With PBE0-D3(BJ)/SMD//B3LYP-D4, we obtain for the Si-N cleavage reaction in the SiN_x wet etch by aqueous HCl (model cluster Si(NHSiH₃)₂F-NHSiH₃) (3 additional explicit water molecules, 1 M preassociated etchant, associative pathway) (remark: this method missed its lab check) a ΔG(separated reactants → reactant complex) at 25 °C of 20.8 kJ mol⁻¹, a ΔG_TS1 relative to the sum of the isolated reactants (Si–Cl bond making, T = 25 °C) of 39.7 kJ mol⁻¹, a G_rel of the intermediate (adduct, 25 °C, separated reactants as reference) of 30.5 kJ mol⁻¹, a Gibbs free energy of TS2 (Si–N bond cleavage) relative to the separated reactants at 25 °C of 59.1 kJ mol⁻¹ and a G(product complex) − G(separated reactants) at 25 °C of 11.0 kJ mol⁻¹.
With RPBE, we obtain for diffusion of the Si vacancy along the coincidence interface of B20 CoSi(001) with Ti(0001) (6:15 interface supercell, azimuthal rotation 0°, misfit strain of 3.4% and -0.5% taken up by Ti) (remark: the same calculation in r2SCAN missed its lab check; an idealized interface; metastable, as the host can rebuild around the defect; not relaxed in its magnetic state; may depend on the cell's width; the interface was relaxed in a higher electronic state) an E_m along [100] of 1.22 eV, a migration barrier along the easiest direction, referenced to bulk of 0.30 eV and a migration barrier in the easiest direction minus the bulk's, plus the segregation energy of -0.36 eV.
Calculations on the reaction Ru(tmm)* + O* → Ru* + CH2C(CH2)CH2O* on Ru(10-15) (tmm: trimethylenemethane) with harmonic transition-state theory on r2SCAN+rVV10//rev-vdW-DF2 (remark: the same calculation in rev-vdW-DF2 missed its lab check on barriers; only an estimate, as no saddle converged) yield a base-10 logarithm of the per-site forward rate constant in s⁻¹ at 200 °C and unit coverages of -13.2, a base-10 logarithm of the per-site forward rate constant in s⁻¹ at 300 °C and unit coverages of -8.7, a base-10 logarithm of the per-site forward rate constant in s⁻¹ at 400 °C and unit coverages of -5.5 and a log10 k_b (s⁻¹ per site, unit coverages) at 300 °C of 2.9.
Calculations on an O atom (bonded to 3 In and 1 Zn; to 4 In without the defect; 1.46 Å from the defect) at an O vacancy holding one H (charge +1; as H on metal; the missing O was bonded to 3 In and 1 Zn; nearest metals Zn at 1.6 Å, In at 2.1 Å, In at 2.6 Å, Zn at 3.0 Å and In at 3.0 Å) in a-In–Ga–Zn–O with cation ratio In:Ga:Zn = 5:1:3 with DFT-r2SCAN (remark: not checked against measurements; a learned potential made the glass; without the cell's charged background, about 0.2 eV higher per unit of positive charge; with the core hole its sign may differ) yield an initial-state ΔBE(O 1s) vs. the O mean in the defect-free film of -0.06 eV and an initial-state O 1s core-level shift (CLS) from the same atom's binding energy in the pristine structure of -0.30 eV.
Calculations on the elementary step cyclo[C(CH₂)CHCHCHCH]* → cyclo[C(CH)CHCHCHCH]* + H* on the Rh(111) surface with harmonic transition-state theory on r2SCAN+rVV10//rev-vdW-DF2 (remark: the same calculation in rev-vdW-DF2 missed its lab check on barriers; the slab's lower magnetic state isn't used) yield a base-10 logarithm of the forward reaction rate constant in s⁻¹ at 200 °C of 4.2, a base-10 logarithm of the forward reaction rate constant in s⁻¹ at 300 °C of 5.7, a base-10 logarithm of the forward reaction rate constant in s⁻¹ at 400 °C of 6.8, a log10 k_b (s⁻¹ per site, unit coverages) at 300 °C of 8.4 and a log10 of the probability of reaction per surface impingement from the gas at 300 °C of 0.0.
Calculations on Ti₂GaC MAX phase (at the r2SCAN equilibrium geometry) with r2SCAN + Boltzmann transport with a constant relaxation time (remark: this method missed its lab check on Hall coefficients for a constant mean free path; the mean Hall coefficient's sign depends on the scattering that is assumed; so anisotropic that a polycrystal's value can lie far from the mean) yield an ordinary low-field Hall coefficient R_H for B ∥ a at 295 K (negative for electrons) of -3.49 ×10⁻¹⁰ m³/C, an initial slope dρ_H/dB of the ordinary Hall resistivity at 295 K for B ∥ c (negative if electron-like) of 0.826 ×10⁻¹⁰ m³/C and a directional mean of the ordinary Hall coefficient for ω_cτ ≪ 1 at 295 K (R_H < 0 for electrons) of -2.05 ×10⁻¹⁰ m³/C.
Calculations on AlN(0001), with NH2 on three in four of the top Al atoms and NH3 on the rest, after adsorbing 1.0 HF per nm² (1.00 nm² cell) with r2SCAN+rVV10 (remark: the polar slab has an unscreened field) yield a highest occupied state of the slab's upper half relative to the vacuum level of -4.93 eV and a conduction band minimum of the slab's upper half relative to vacuum of -0.74 eV.
Calculations on an In atom (with a share of the trapped electrons; neighbours O at 2.19, 2.33, 2.37 and 2.40 Å; nearest metal Zn at 2.68 Å; 2.04 Å from the defect) at an O vacancy holding one H (charge -1; as H on metal; the missing O was bonded to 1 In, 1 Ga and 2 Zn; nearest metals Ga at 2.0 Å, In at 2.1 Å, Zn at 2.3 Å, Zn at 2.4 Å and In at 3.6 Å) in a-InGaZnO₄ with HSE06 ΔSCF on r2SCAN geometries (remark: not checked against measurements; a learned potential made the glass; it may ionize in a larger cell; metals trap two of the electrons, and in HSE06 such forms are almost never as stable as charge +1; without the cell's charged background, about 0.2 eV higher per unit of positive charge) yield an indium 3d core-level binding energy minus its mean value in the film without defects of -0.47 eV.
Calculations on Zn on C's site in 4H-SiC (P63mc) (4H polytype, hexagonal (h) C site, neutral, 2 unpaired electrons, 1e20 defects/cm³) with r2SCAN + T-matrix and Boltzmann transport (remark: this method missed its lab check; leaves out scattering by the defect's spin or reorientation) yield an average inverse relaxation time for phonon-defect scattering at 2 THz (mass term only) of 0.29 ns⁻¹, an average inverse relaxation time for phonon-defect scattering at 3 THz (mass term only) of 1.8 ns⁻¹, an average inverse relaxation time for phonon-defect scattering at 4 THz (mass term only) of 7.8 ns⁻¹, an average inverse relaxation time for phonon-defect scattering at 6 THz (mass term only) of 120 ns⁻¹, an average inverse relaxation time for phonon-defect scattering at 8 THz (mass term only) of 120 ns⁻¹ and an average inverse relaxation time for phonon-defect scattering at 12 THz (mass term only) of 57 ns⁻¹.
Calculations on gaseous SiBr3 (name: tribromosilyl radical) with ωB97M-V without VV10//ωB97X-D3(BJ) yield a dipole moment μ of 0.50 D.
Calculations on the etch step (*Si)2(*SiH)SiH + H2O(g) + NH3(g) → (*Si)2(*SiH)Si(OH) + H2(g) + NH3(g) (H2O replacing H, with NH3 as the proton's relay) on Si(100)-(2×1):H with one H on each dimer atom (lateral cell area of 1.18 nm²) with ωB97M-V//r2SCAN+rVV10 (remark: not checked against measurements) yield an initial-state coadsorption energy E_coads for both molecules (negative values indicate binding) of -0.70 eV, an E_rxn, isolated reactants to isolated products of -0.53 eV, a reaction energy from the separated reactants to the adsorbed products, before desorption of -1.00 eV and an energy change on desorption of both gaseous products of 0.47 eV.
With transition-state theory on r2SCAN+rVV10, we obtain for the reaction OH* + nPrCOOH → C4H7O2* + H2O (nPrCOOH = butanoic acid) on amorphous HfO₂ with 6.7 OH/nm² (cell footprint 1.19 nm², gas pressure set to 10 Pa) (remark: this method missed its lab check on sticking probabilities; an upper limit; no saddle was found; one patch of a glass that a learned potential made; other bonds change too; with estimated vibrations) a log10 of net reaction events per site per second at 150 °C, disregarding competing reactions of 4.4, a log10 of net reaction events per site per second at 250 °C, disregarding competing reactions of 4.4, a log10 of net reaction events per site per second at 350 °C, disregarding competing reactions of 4.3 and a log10 of net reaction events per site per second at 450 °C, disregarding competing reactions of 4.3.